Calculated properties

| formula | symmetry | system | functional | remark | result |
|---|---|---|---|---|---|
| W diffusion along the Σ19 (116)[1-10] symmetric tilt grain boundary in bcc Mo | - | - | DFT (r2SCAN) | this method missed its lab check; may depend on the cell's width | migration energy of the W–vacancy pair on Mo sites along [1-10] 1.23 eV |
| α-cristobalite SiO2(101) with single silanols (one OH per surface Si) at 4.9 per nm² | - | reaction O-SbCl2* + Se(SiMe3)2 → O-SbCl(Se(SiMe3))* + SiMe3Cl (ligand swap with a co-reactant; following O-H* + SbCl3 → O-SbCl2* + HCl; the grafted Sb is bonded to one O of the surface), in-plane supercell area 1.63 nm² | r²SCAN+rVV10 | - | q_Bader of the reacting Sb atom at the TS 1.64 e; q_Bader of the reacting Cl atom at the TS -0.70 e; q_Bader of the reacting Se atom at the TS -0.93 e; q_Bader of the reacting Si atom at the TS 2.75 e |
| hydrogen interstitial (H_i) in amorphous In-Sn oxide with In:Sn = 5:1 | - | 155-atom model no. 2 | hybrid DFT (HSE06) | a learned potential made the glass; the activation energy is too high, to judge by measurements on In-Ga-Zn oxides | long-range diffusion barrier relative to the most stable site, q = +1 1.44 eV |
| initially bare 4H-SiC(11-20) after adsorption of 3.7 HCl per nm² | - | reaction HCl(g) → HCl(surface, split or whole), 1.07 nm² slab cell | r²SCAN+rVV10 | this method missed its lab check on metals | average ΔE of reaction over the coverage range from zero to the present coverage -3.59 eV; incremental reaction energy, averaged from 0.9 per nm² up to this coverage -3.63 eV |
| 2L MoSSe (SMoSe–SeMoS, AbA BcB stacking) | - | under 4 GPa of vertical compressive stress, atomic planes lettered upward, capitals mark anions | rev-vdW-DF2 with spin-orbit coupling | not checked against measurements | energy splitting of the two highest occupied bands at K 102 meV; site-averaged interlayer electrostatic potential difference φ_upper − φ_lower -73.4 mV |
| Si(100)-(2×1) with the dangling bond of every dimer atom saturated by one F | - | Al atom (bonded to 2 C and Cl, and to F of the surface) of intact adsorbed AlMe2Cl, adsorbate coverage of 0.85 per nm² | r²SCAN ΔSCF on r²SCAN+rVV10 geometries | its lab check passed, but had no case like this; its calibration, in a metal, may not carry over; at best metastable, as a reacted form is lower | Al 2p3/2 binding energy (referenced to the vacuum level of the adsorbate-free surface, calibrated to one measured line) 79.54 eV |
| AlN(10-10) with 1 ML OH atop surface Al and 1 ML H atop surface N (one per site) | - | band of the O-H stretch of weakly hydrogen-bonded OH bonded to Al (4 modes per cell) at the reacting site before the step O-H* + MoO2Cl2 → O-MoO2Cl* + HCl, 0.9 nm² per periodic cell | r²SCAN+rVV10 | rough for a hydrogen-bonded group | anharmonic frequency (Morse estimate) 3560 cm^-1 |
| a regular Si-O bond near the interface of nitrided SiO2 on Si(001) | - | 0.9 Å into the amorphous SiO2 from interface 1, total charge 0, reaction: among the atoms of Si-O + H2O, a step that breaks O-H and forms Si-O and O-H | hybrid DFT (HSE06) | one path at one site in one model; a more direct path may be much lower; a higher saddle may be missing; the reactants have a lower arrangement; not checked against measurements | activation energy of the forward reaction 2.14 eV |
| crystalline silicon (Fd-3m) with 3.9×10²⁰ cm⁻³ of indium impurities occupying 0.781% of the lattice sites | - | periodically doped with neutral impurities, r2SCAN cell parameters from before doping, excluding SOC | HSE06 on r²SCAN geometries | not checked against measurements | spectral weight of the unfolded band at the Fermi surface 68 %; In band character at EF 9.1 %; host band weight on the substitution site before doping (at the Fermi surface) 0.8 % |
| TiN | Fm-3m | C trapped at a vacancy of N, C next to 6 Ti, including the vacancy's formation, C taken from diamond, removed N referred to the pure element | DFT (r2SCAN) | not checked against measurements | energy of solution ΔE_sol (ZPE not included) 1.55 eV |
| ZrO2 | Pca2_1, #29 | polar orthorhombic, shortest axis b and longest a, tensile loading along [001] with the other five stress components relaxed | DFT (r2SCAN) | - | stored elastic energy at 1% elongation 1.2 meV atom⁻¹; stored elastic energy at 2.5% elongation 7.3 meV atom⁻¹; stored elastic energy at 5% elongation 28.5 meV atom⁻¹; stored elastic energy at 6.2% elongation 43.6 meV atom⁻¹; stored elastic energy at 7.5% elongation 61.0 meV atom⁻¹; stored elastic energy at 7.9% elongation 66.8 meV atom⁻¹ |
| amorphous Ga-Zn oxide (Ga:Zn = 1:2) | - | O atom (bonded to 1 Ga and 3 Zn; 3.04 Å from the defect) at an O vacancy (charge 0; the missing O was bonded to 1 Ga and 3 Zn; nearest metals Zn at 1.6 Å, Zn at 1.7 Å, Ga at 1.8 Å, Zn at 2.3 Å and Zn at 3.5 Å) | LAK on r²SCAN geometries | such values missed their lab check; a learned potential made the glass | C_Q(¹⁷O) 3.31 MHz |
| wurtzite GaN with Zn on 8.33% of the cation sites and Hf on 8.33% of the cation sites | - | (0001) film at -2% biaxial strain, one quasi-random Ga40Zn4Hf4N48 cell, uniform polarization reversal through the layered hexagonal structure | HSE06 on r²SCAN+rVV10 geometries | - | theoretical energy gap (at the transition state) 2.80 eV |
| La,V co-doped antipolar orthorhombic Pbca HfO2 with 3.12% La and 3.12% V on the cation sites | - | fully relaxed Hf30LaVO64 supercell, one special quasi-random structure | r²SCAN+rVV10 | - | CN_eff(O) 3.4; average length of bonds to O 2.123 Å |
| TiN/AlN/TiN stack in short circuit ((0001)-oriented wurtzite film, Ti-terminated (111) electrodes) | - | 8 cation planes thick, rock-salt TiN strained to fit the film, abrupt single-domain model, with 1/3 N added for each outermost cation at its top interface | PBEsol on r²SCAN+rVV10 geometries | not checked against measurements | average electron barrier of the two contacts, poled up minus poled down -0.11 eV; net energy change on reversing the polarization from down to up -1.68 J m⁻² |
| fluorinated α-Al2O3(1-102), with 8.2 terminal F and 8.2 bridging F per nm² | - | Cl atom (bonded to Al of the surface) of reacted HfCl4 (split into Cl3Hf (on F) and Cl (on Al)), coverage 0.82 per nm² | r²SCAN on r²SCAN+rVV10 geometries | the surface is metastable, as it has a lower form; other products may be lower | initial-state Bader charge of Cl (no core hole) -0.75 e; Bader charge on core-ionised Cl, counting the hole's positive charge 0.08 e; Bader electrons gained by the adsorbate upon core-hole creation (overestimates the charge transfer) 0.16 |
| zinc-blende InP | F-43m | P on In's site next to P on In's site, charge -1, spin 1/2, about C1 symmetry, nucleus: P with 3 P at 2.22 to 2.26 Å, part of the defect, 4.81 Å from the atom with the most spin | PBEsol on HSE06 geometries | this charge is never the stable one | spin-up minus spin-down electron count in the atom's Voronoi cell 0.007 electrons |
| Ge-Ge bond cleavage by HF in the germanium cluster model Ge(GeH3)(OH)2-GeH3 in water | - | associative pathway, 6 additional explicit waters, etchant concentration 1 mol/L | PBE0-D3(BJ)/SMD//B3LYP-D4 | this method missed its lab check; ωB97M-V's barriers for Ge and SiGe are far above those from measured etch rates | Gibbs free energy barrier at 25 °C (largest rise from the reactants or any preceding minimum) 126.2 kJ/mol; log10 of the Eyring rate constant per bond (s⁻¹) at 25 °C and 1 M etchant -9.3 |
| Zn_i in amorphous Ti38B25N37 | - | seeded in the largest open-volume sites and relaxed, site-averaged | DFT (r2SCAN) | not checked against measurements; a learned potential made the glass | E_sol (ref. bulk Zn) 1.27 eV |
| the reaction SiH3N(CH3)2* → N(CH3)2* + SiH3* on Si-terminated IrSi(011) (axes b < a < c) precovered with 19.1 Ir per nm² | - | 1.57 nm² cell | RPBE//rev-vdW-DF2 | it may split as it lands; only an estimate, as no saddle converged; a reactant or product has no intact minimum; further bonds break past the saddle | Ea from the adsorbed reactant 0.28 eV |
| surface reaction HCOOH_ads → CHOH_ads + O_ads on Rh(111) with 9.9 × 10¹⁴ cm⁻² of preadsorbed F | - | slab cell with a surface area of 1.01 nm² | harmonic transition-state theory on optB88-vdW//rev-vdW-DF2 | the same calculation in rev-vdW-DF2 missed its lab check on clean surfaces' barriers; the barrier may be too high, as the path starts above the reactants' lowest state; only an estimate, as no saddle converged | log10 of the forward rate constant in s⁻¹ at 200 °C -15.6; log10 of the forward rate constant in s⁻¹ at 300 °C -10.7; log10 of the forward rate constant in s⁻¹ at 400 °C -7.2; log10(k_rev/s⁻¹) at 300 °C, per site at unit coverages -1.9; log10 of the reactive sticking probability at 300 °C, assuming no blocking by the layer -15.1 |
| SnO2 | P4_2/mnm, #136 | rutile-type, (001)[010] shear, all other stress components relaxed | DFT (r2SCAN) | - | relative volume change at 21% shear strain -1.0 %; relative volume change at 24.5% shear strain -1.6 %; relative volume change at 28% shear strain -2.4 %; relative volume change at 31.5% shear strain -3.2 %; relative volume change at 35% shear strain -4.7 %; relative volume change at 35.9% shear strain -5.5 % |
| monoclinic HfO2 | P21/c | W on Hf's site next to a vacancy of O, charge -2, spin 1, on the O site with 3 Hf at a mean 2.08 Å, about C1 symmetry, nucleus: Hf with 7 O at 2.04 to 2.25 Å, 3.83 Å from the atom with the most spin | r²SCAN on HSE06 geometries | hardly checked against measurements for such a metal; the ground state is unsure; the isotropic part lacks core polarization | ¹⁷⁷Hf Fermi contact hyperfine interaction 6.20 MHz; axial part (A∥ − A_iso)/2 of the ¹⁷⁷Hf hyperfine tensor -0.24 MHz |
| gaseous Cr(CO)5(NH3) | - | name: amminepentacarbonylchromium | ωB97X-D3(BJ) | - | Cr Hirshfeld charge 0.20 e; lowest Hirshfeld charge on any carbonyl ligand -0.13 e; highest sum of the C and O Hirshfeld charges within one carbonyl ligand -0.07 e; net Hirshfeld charge on coordinated NH₃ 0.23 e |